Simulation summary

initially bare Mo(110), then modified (added F: 3.6 per nm²), recoil ejection of MoF from the surface, kick along the outward normal to the group MoF as a whole with ligands that it shared with its neighbours, which has 10 Mo-Mo and 2 F-Mo bonds to the surface and whose Mo lies 1.43 Å below the highest atom, 0.84 nm² cell at 0 K; r²SCAN; mean length of its Mo-Mo bonds to the surface before the kick: 2.88 Å; mean F–Mo anchoring bond length, pre-kick: 2.23 Å; Mo-F bond length within the group before the kick: 2.30 Å; initial net Bader charge of the group: -0.58 e; Bader charge on the kicked Mo atom before the kick: 0.15 e; avg. Bader charge (bonded Mo neighbors, pre-kick): 0.08 e